Compound & Space group & Case & Functional & Work function Φ [eV] \\
\hline
Pr2CuSi2 & C2/m & (001) surface & r²SCAN & 2.73 \\
TaMo4 & I4/mmm & (215) facet & r²SCAN & 3.98 \\
TlSn2Se3 & Immm & (010) surface & r2SCAN+rVV10 & 4.55 \\
MgPd5Te & P4/mmm & (001) facet & GGA-PBEsol & 4.88 \\
WCoB & Pnma & (013) facet, without spin polarization & r²SCAN & 4.75 \\
C15 Laves phase BaPt2 & - & (331) facet & r²SCAN & 2.83 \\
Fe3Co7 & C2/m & (010) facet & r²SCAN & 4.83 \\
Ni7Pt & Fm-3m & (110) facet & r²SCAN & 4.58 \\
NaAu2Ga & Pnma & (101) surface & r²SCAN & 3.25 \\
BaSn2 & P-3m1 & (11-22) surface & r2SCAN+rVV10 & 3.30 \\
Sc3SiTe2 & C2/m & (10-1) facet & r2SCAN+rVV10 & 3.71 \\
Er3Pt & Pnma & (110) facet & r²SCAN & 3.43 \\